compound	space group	case	functional	remark	result
SiOCN glass (H atomic fraction 11%, model stoichiometry Si40O40N18C10H14)	-	reaction Si-N + CH3OH → Si-OCH3 + H-N of one molecule with one Si-N bond, one representative 1.74 Å bond, attacked Si coordinated by 2 O and 2 N, leaving N by 3 Si at 107° and 124° to that bond	r2SCAN+rVV10	this method missed its lab check on reaction energies; the glass is a bond-switching model	ΔrG at 25 °C and gas partial pressures of 1 bar each 1.67 eV; ΔrG at 400 °C and gas partial pressures of 1 bar each 2.41 eV; ΔrG at 900 °C and gas partial pressures of 1 bar each 3.35 eV
clean (100) face of germanium with p(2×2)-ordered buckled dimers	-	band of the rock of CH3 bonded to N (mixed with the antisymmetric deformation of CH3 bonded to N; the highest in wavenumber of 3 such; 4 modes per cell) at the reacting site after the step Hf(NMe2)4 → Hf(NMe2)3* + NMe2*, supercell cross-section 1.3 nm²	r2SCAN+rVV10	not checked against measurements; the product may have lower forms	infrared intensity per cell for polarization perpendicular to the surface 16 km/mol
Ti (titanium)	P63/mmc, No. 194	free-standing 3.01 nm thick (0001) film, number of atomic layers N = 13	PBEsol on rescaled r2SCAN geometries	not checked against measurements	energy per atom relative to the bulk crystal at 0 K 0.152 eV atom⁻¹; excess energy per unit nominal surface area at 0 K 2.17 J/m^2
zinc-blende CdTe	F-43m	Ag on Cd's site next to P on Te's site, charge -1, C3v symmetry, local vibrational mode: the 2nd highest of 2	PBEsol at r2SCAN's lattice	-	harmonic frequency calculated in the 64-atom host supercell with one k-point 256 cm⁻¹